First-principles data

With G₀W₀@r²SCAN + r²SCAN relaxation energies, we obtain for Sb_Dy in bixbyite dysprosium oxide (8a site, CN = 6 (O), d_avg = 2.28 Å) (remark: the host's gap may be too narrow; not converged with the cell's size; not checked against measurements; 4f levels left out) a (+2/0) defect level above the top of the valence band of 3.32 eV and a (0/-2) defect level above the top of the valence band of 4.75 eV.
Calculations on a wurtzite Al₀.₆₇Sc₀.₃₃N(0001) film sandwiched between two Al(111) electrodes under short-circuit boundary conditions (8 cation planes thick, ordered alloy with zigzag chains of the rarer cation, fcc Al strained to fit the film, abrupt single-domain model, with 1/3 N removed for each outermost cation at its top interface, polarized away from the top interface) with HSE06 band edges on the r²SCAN+rVV10 line-up (remark: this method missed its lab check) yield a Φn (P pointing away from the interface) of 1.12 eV, an electron Schottky barrier height with polarization pointing toward the interface of 1.46 eV, a hole Schottky barrier height with polarization pointing away from the interface of 3.10 eV and an EF − EV at the interface that the polarisation points towards of 2.76 eV.
With PBEsol ΔSCF on r²SCAN+rVV10 geometries, we obtain for an N atom (in N2; bonded to N, and to Ta of the surface) of reacted N2O (split into N2 (on Ta) and O (on Ta)) on clean c-TaN(100) with a distorted structure (surface coverage 0.65 nm⁻²) (remark: its lab check passed, but had no case like this; the thin slab distorts; the surface is metastable, as it has a lower form; the slab is probably too thin, so it may be 0.4 eV off; other products may be lower) a N 1s core-level binding energy relative to EF (calibrated against one experimental peak) of 400.18 eV and a N 1s CLS relative to the substrate component of 1.55 eV.
With LC-ωPBE-D3(BJ)/SMD//B3LYP-D4, we obtain for Ge–Ge oxidation in GeH(GeH₃)F–GeH₃ (Ge cluster model) by CH3CO3H(aq) (3 extra explicit H2O, [etchant] = 1 M, multistep oxidation pathway) (remark: this method missed its lab check) a ΔGRC relative to isolated reactants (T = 25 °C) of 24.5 kJ/mol, a ΔG(INT) vs. separated reactants (adduct, 25 °C) of 59.7 kJ/mol, a free energy of the second transition state (formation of the Ge-O bond with cleavage of the Ge-Ge and O-O bonds) with respect to the isolated reactants at 25 °C of 139.9 kJ/mol and a relative Gibbs energy of the post-reaction complex (25 °C, separated reactants as zero) of -352.8 kJ/mol.
Calculations on a surface O atom (bonded to O and 2 Al; 1.9 Å below the adsorbate-free surface's top heavy atom) beside reacted XeF2 (split into Xe (with no bond to the surface) and 2 × F (on Al)) on amorphous Al₂O₃ bearing 7.2 OH groups per square nanometer (surface coverage 0.90 nm⁻²) with r²SCAN ΔSCF on r²SCAN+rVV10 geometries (remark: its lab check passed, but had no case like this; one small patch, and a learned potential made the glass; the surface is metastable, as it has a lower form; other products may be lower; less sure, as electrons probably drifted into a level that the hole pulls down) yield an O 1s core-level binding energy (CLBE, from the surface's pre-adsorption vacuum level, aligned to one measured peak) of 538.65 eV, an O 1s CLS relative to the substrate component of 2.62 eV and a final-state relaxation term in BE(O 1s) − BE(substrate O 1s) of 0.04 eV.
With PBEsol on r²SCAN+rVV10 geometries, we obtain for La in place of Hf paired with a vacancy of O at the head-to-tail 90° domain wall on (011) in polar orthorhombic (Pca21) HfO2 (a twin that exchanges b and c, by the operation (a,c,b), charge +1, defect at (0, 0, 0) and (0.25, -0.25, -0.25) of the non-polar parent's cell, 3-fold O site, one defect per 74 Å² of wall, wall moving with oxygen staying in its cation tetrahedron) (remark: not checked against measurements; the periodic cell distorts the wall's potential step; the wall slides freely from some places; only estimated from the clean wall's barrier; uncorrected for its images' field, which can attract the wall) an overall energy barrier for the domain wall to pass the defect, easier direction of 0.716 eV and an overall migration barrier of the domain wall past the defect in the harder direction of 0.716 eV.
Calculations on a Si atom (bonded to C and 3 Cl, and to Si of the surface) of intact adsorbed SiMeCl3 on bare NiSi(010), in the setting Pnma, whose b is the shortest axis (coverage 0.89 per nm²) with r²SCAN ΔSCF on r²SCAN+rVV10 geometries (remark: not checked against measurements; the thin slab distorts; the surface is metastable, as it has a lower form; at best metastable, as a reacted form is lower) yield a core-level Si 2p3/2 binding-energy shift (relative to Si bonded to C and 3 Cl in gaseous SiMeCl3, after adding the adsorbate-free surface's work function) of -3.04 eV, an initial-state part of the Si 2p3/2 shift (relative to Si bonded to C and 3 Cl in gaseous SiMeCl3, after adding the adsorbate-free surface's work function) of -0.15 eV and a final-state (screening) part of the Si 2p3/2 shift (relative to Si bonded to C and 3 Cl in gaseous SiMeCl3, after adding the adsorbate-free surface's work function) of -2.89 eV.
Calculations on (Mg, Zr)-codoped w-AlN with Mg on 4.17% and Zr on 4.17% of cation sites (zero external stress, random alloy modelled by one Al₄₄Mg₂Zr₂N₄₈ SQS) with HSE06 (remark: the same calculation in r2SCAN+rVV10 missed its lab check) yield an electromechanical coupling factor kt² of 9.3 %.
Calculations on interstitial-type H defect near the boundary of non-crystalline HfO₂ on non-crystalline Al₂O₃ (0.3 Å inside a-Al₂O₃ from interface 2, coordinated by 1 O (q = +1) or 2 Hf (q = -1)) with HSE06 (remark: one site in one model; a metastable level; not converged with the cell's size; this method missed its lab check) yield a thermodynamic transition level ε(0/-1) relative to the valence band maximum of amorphous HfO₂ of 1.35 eV, a (0/-1) charge transition level below the CBM of amorphous HfO₂ of 4.21 eV, a thermodynamic transition level ε(0/-1) relative to the valence band maximum of amorphous Al₂O₃ of 1.12 eV and a (0/-1) charge transition level below the CBM of amorphous Al₂O₃ of 4.32 eV.
With PBE0-D3(BJ)//ωB97X-D3(BJ), we obtain for the gas-phase electron-impact dissociative ionization PBr + e⁻ → P⁺ + Br + 2e⁻ (remark: not checked against measurements) a thermochemical threshold at 0 K of 13.42 eV.
Calculations on an In atom (bonded to 5 O; 3.60 Å from the defect) at an O vacancy holding two H (charge +2; as one H on metal and a hydroxyl; the missing O was bonded to 2 Ga and 1 Zn; nearest metals Ga at 1.9 Å, Ga at 1.9 Å, Zn at 2.6 Å, In at 3.6 Å and Ga at 3.8 Å) in a-InGaZnO₄ (low density, 5.24 g/cc) with LAK on r²SCAN geometries (remark: such values missed their lab check, which had only other elements; a learned potential made the glass) yield a C_Q(¹¹⁵In) of 192 MHz.
Calculations on an O atom (bonded to 2 Si at 1.62 to 1.64 Å with an angle of 127°; 2.3 Å from the defect's centre; 2.3 Å into the amorphous SiO2 from the interface) at an O vacancy (charge 0; 0.6 Å into the amorphous SiO2 from the interface) in a stack of SiO2 on Si(110) with PBEsol ΔSCF on HSE06 geometries (remark: atoms' shifts narrowly missed their lab check; one small model of the interface) yield a defect-induced shift in the O 1s binding energy of the same atom of -0.20 eV, an O 1s core-level shift in the initial-state approximation, with respect to the same atom in the absence of the defect of 0.16 eV and a contribution of final-state screening to the oxygen 1s XPS shift compared with the same atom without the defect of -0.36 eV.
Calculations on the reaction Si-N + HF → Si-F + H-N of one molecule with one Si-N bond in hydrogenated amorphous silicon carbonitride (SiCN:H) with 39% H (modelled as Si36N22C28H54) (at one 1.73 Å bond picked as typical, with the attacked Si bonded to 1 H and 3 N, and the leaving N to 3 Si at angles of 100° and 131° to the bond) with r²SCAN+rVV10 (remark: the glass is a bond-switching model; the attacked bond doesn't fully break) yield a ZPE(products) − ZPE(free reactant molecule) − ZPE(empty glass) of 0.13 eV.
With ωB97M-V//ωB97X-D3(BJ), we obtain for ion-pair production in the gas phase (e + MoO(NH₂)₂ → MoO(NH₂)⁺ + NH₂⁻ + e) (remark: not checked against measurements; a ground state's spin is unsure) a thermochemical threshold at 0 K of 10.57 eV.
Calculations on the reaction Ge2H6(g) → GeH3* + GeH3* (dissociative adsorption; the two halves go to facing atoms of two dimer rows) at whichever two nearby dimer atoms give the lowest path (bare Si and bare Si) on clean Si(001)-2×1, strained by −1.5% in its plane (2.29 nm² cell) with transition-state theory on HSE06-D3(BJ)//r²SCAN+rVV10 (remark: r2SCAN+rVV10 missed its lab check on barriers; a state with two lone dangling bonds may have a lower, spin-polarized form) yield a log10 of the rate constant in s⁻¹ from the adsorbed state at 800 °C of 10.0 and a log10 of the rate constant in s⁻¹ from the adsorbed state at 1000 °C of 10.4.
With rev-vdW-DF2, we obtain for an ordered monolayer of the phosphonic acid C12H27O3P (R-PO(OH)2 → RPO3* + H2, R = dodecyl) on bare (110)-oriented tungsten surface (surface density 4.04 molecules per nm², 2 in each cell) a N_gauche in the tails of 0 per cell, an average number of bonds between adsorbate and surface, Nb of 3 per molecule and an average adsorbate–substrate bond length d(O–W) of 2.06 Å.
Calculations on the RhAl(110) slab with one Zn atom substituted at the Rh site 4.3 Å below its Al/Rh-terminated surface with rev-vdW-DF2 yield a Zn height above the topmost atoms of the clean surface of -4.26 Å, a Zn off-centering distance of 0.07 Å, a shortest d(Zn–Al) of 2.64 Å, a shortest d(Zn–Rh) of 2.87 Å, an AIM atomic charge q_Zn of -0.39 e and a maximum host-atom displacement of 0.10 Å.
With r²SCAN+rVV10, we obtain for a polar o-phase (Pca21) HfO₂ (011) film with 4 layers of metal ions and vacuum on both sides (P ∥ c, F⁻(ads) on the P+ face and substitutional F_O on the P− face, 1 of each per 37 Å² cell) (remark: not checked against measurements) a ratio of mid-film to bulk polar displacement along the bulk polar direction of 93 %, a magnitude of the in-plane cation–anion polar displacement at the film center of 0.217 Å and a relative cation–anion displacement at the centre of the film (positive for cations shifted towards the positive surface) of 0.163 Å.
Calculations on the reactant complex (RC) of MoOCl₄(g) + cyclo[OSiH₂OSiH₂OSiH₂](g) → MoO(OSiH₂OSiH₂OSiH₂Cl)Cl₃(g) (singlet; second reactant: a molecular model of a siloxane ring of three Si; surface modeled: silica) with ωB97X-D3(BJ) yield a distance between the Mo and Cl atoms whose bond is broken in the reaction of 2.29 Å, a Mayer bond order of the Mo–Cl bond broken in the reaction of 1.05, a distance between the Si and O atoms whose bond is broken in the reaction of 1.68 Å, a Mayer bond order of the Si–O bond broken in the reaction of 0.92, a distance between the Mo and O atoms that become bonded in the reaction of 2.54 Å and a molybdenum-oxygen bond order from Mayer analysis for the bond that the reaction forms of 0.16.
With HSE06, we obtain for an O vacancy near the interface of amorphous ZrO2 on amorphous Al2O3 (1.1 Å into the amorphous Al2O3 from interface 2, at a site bonded to 2 Al + 1 Zr) (remark: one site in one model; a lower structure may be missing; this method missed its lab check) a thermodynamic transition level ε(+2/0) relative to the valence band maximum of amorphous ZrO₂ of 3.95 eV, a (+2/0) charge transition level below the CBM of amorphous ZrO₂ of 1.12 eV, a thermodynamic transition level ε(+2/0) relative to the valence band maximum of amorphous Al₂O₃ of 3.59 eV and a (+2/0) charge transition level below the CBM of amorphous Al₂O₃ of 1.85 eV.
With rev-vdW-DF2, we obtain for the reaction Si2H6* → SiH3SiH2* + H* on Si-terminated CoSi2(111) precovered with 6.3 CH2CHCH2 per nm² (A = 1.12 nm²) (remark: this method missed its lab check on clean surfaces' barriers; the surface itself rearranges; the search may have missed a lower arrangement of the layer; the barrier may be too low, as DFT didn't follow the whole path; a lower path may have been missed) an Ea from the adsorbed reactant of 2.08 eV and an Ea,app (from the gas-phase reactant) of 1.71 eV.
With PBEsol, we obtain for the (P_N–v_N) defect complex in GaN (gallium nitride) (in the energetically most favorable arrangement on its migration route) (remark: a rival form or path lies close; not checked against measurements) a minimum principal component of the elastic dipole tensor, charge state +1, Fermi level at the valence band maximum (positive for expansion) of 11.6 eV, an intermediate principal component of the defect elastic dipole in charge state +1, Fermi energy at the valence-band maximum, positive for a defect that expands the host of 15.5 eV and a largest elastic dipole eigenvalue at charge +1, Fermi energy at the valence-band maximum (positive if the lattice expands) of 17.0 eV.
With RPBE//r²SCAN+rVV10, we obtain for anatase TiO₂(101) with 3.4 HCl per nm² adsorbed on the clean surface (cell area 1.16 nm²) a ΔE_vac vs. the unmodified surface (referenced to the potential deep in the slab) of 0.70 eV.
With r²SCAN+rVV10, we obtain for initially unmodified, bare monoclinic ZrO₂(1̄11) in which 5.3 O per square nanometre have each given way to 2 Cl (cell area 1.33 nm²) (remark: a rebuilt layer, which a real surface needn't reach) a q_Cl from Bader charge analysis, averaged over added Cl with 2 Zr in the first coordination shell of -0.64 e and a mean Cl-Zr bond length for added Cl bonded to 2 Zr of 2.585 Å.
With scalar-relativistic PBE0, we obtain for a neutral Li atom interacting with a neutral Cu atom in vacuum (lowest-lying state found, measured from the free-atom dissociation limit) (remark: not checked against measurements) a potential energy of interaction with the atoms 0.7 Å apart of 64.17 eV, a potential energy of interaction with the atoms 0.8 Å apart of 37.85 eV, a potential energy of interaction with the atoms 0.9 Å apart of 22.74 eV, a potential energy of interaction with the atoms 1 Å apart of 13.96 eV, a potential energy of interaction with the atoms 1.1 Å apart of 8.722 eV and a potential energy of interaction with the atoms 1.2 Å apart of 5.438 eV.
With r²SCAN+rVV10, we obtain for PhSH adsorbed on TiN(111), with a full layer of NH in the places of the next N (intact molecule, surface coverage 1.08 nm^-2) (remark: an idealized termination) a deformation energy of the substrate of 0.04 eV, an adsorbate deformation energy of 0.08 eV, an interaction term of the adsorption energy, with adsorbate and surface in their deformed geometries of -0.73 eV and a nonlocal vdW term of the adsorption energy of -0.45 eV.
With RPBE//r²SCAN+rVV10, we obtain for gaseous Ga(CH3)3 (remark: only r2SCAN+rVV10 has a lab check's verdict) a dimerization energy per dimer, negative if bound of 0.30 eV.
Calculations on a vacancy of Se in free-standing monolayer 1T-PtSe2 with r²SCAN+rVV10+SOC (remark: such values missed their lab check) yield a (+1/0) defect level above the top of the valence band of -0.10 eV, a donor ionization energy (+1/0) of 1.50 eV, a charge-state transition energy E(+1/0) on the absolute vacuum scale of -5.86 eV, an acceptor ionization energy (0/-1) of 1.29 eV, a (0/-1) defect level below the bottom of the conduction band of 0.11 eV and a charge-state transition energy E(0/-1) on the absolute vacuum scale of -4.46 eV.
Calculations on an O atom (bonded to 3 Ga; 2.63 Å from the defect) at interstitial H (charge -1; as a hydroxyl; nearest metals Ga at 2.4 Å, Zn at 2.5 Å, Zn at 2.5 Å, Ga at 2.8 Å and In at 3.0 Å) in amorphous multicomponent oxide with In, Ga and Zn cations in a mole ratio of 1:4:1 with HSE06 on r²SCAN geometries (remark: such values missed their lab check; a learned potential made the glass; it may ionize in a larger cell; metals trap two of the electrons, and in HSE06 such forms are almost never as stable as charge +1) yield a ¹⁷O QCC (C_Q) of 4.76 MHz.
Calculations on the reaction HfCpCl3 → Hf(C5H5)Cl2* + Cl* (HfCpCl3 = trichloro(cyclopentadienyl)hafnium) at a full inhibitor layer of acetylacetone (enol) (bound by Hacac → C5H7O2* + ½ H2; 2.7 per nm²) on Cu (111), bare (1.48 nm² supercell, gas pressure 10 Pa) with transition-state theory on rev-vdW-DF2//r²SCAN+rVV10 (remark: not checked against measurements; a higher saddle may lie on the way; the inhibitors move aside, over an unknown barrier; the product can fall back, so it assumes a further step that takes 1 s; with estimated vibrations) yield a log10 of net reaction events per site per second at 150 °C, disregarding competing reactions of -15.6, a log10 of net reaction events per site per second at 250 °C, disregarding competing reactions of -15.3 and a log10 of net reaction events per site per second at 350 °C, disregarding competing reactions of -15.0.
Calculations on the reaction B-O + NH3 → B-NH2 + H-O of one molecule with one B-O bond in borophosphosilicate glass with three B and two P to 14 Si (modelled as Si28B6P4O75) (at one 1.37 Å bond picked as typical, with the attacked B bonded to 3 O, and the leaving O to 1 B and 1 Si at an angle of 138° to the bond) with rev-vdW-DF2 on r²SCAN+rVV10 geometries (remark: barely checked against measurements; the glass is a bond-switching model; probably about 0.2 eV too low, to judge by coupled cluster on molecules) yield a transition-state energy relative to the gas-phase molecule and pristine glass of 0.95 eV and an activation energy relative to the molecule's lowest-energy state next to the bond of 1.60 eV.
With r²SCAN+rVV10, we obtain for the reaction F(g) → F(surface) on initially clean RuAl(110) after adsorption of 12.0 F atoms per nm² (cell area 1.00 nm²) (remark: this method missed its lab check; a rebuilt layer, which a real surface needn't reach; r2SCAN+rVV10's magnetism here may be an artefact) an average reaction energy from zero to this coverage of -5.18 eV.